compound & symmetry & method & volume [Å³ per atom] \\
\hline
Au₂CuAg₅ & I4/mmm & EAM (force field) & 16.3 \\